Simulation summary

r2SCAN+rVV10 predicts that interstitial O near the interface of amorphous HfO2 on monolayer WSe2 (6.8 Å into the amorphous HfO2 from interface 2, bonded to 2 Hf + 1 O at charge 0, bonded to 3 Hf at charge -2) (remark: one site in one model; one charge is only metastable; its depth differs with its charge; the same calculation in HSE06 missed its lab check) has a transition level above valence band of monolayer WSe2 (0/-2) of -0.58 eV.